First-principles data

| Crystal | Symmetry | Functional | ε1 at 633 nm | Dielectric loss factor ε″ at 633 nm wavelength |
|---|---|---|---|---|
| VCu2Zn3 | P4/mmm | r2SCAN meta-GGA | -6.3 | 26 |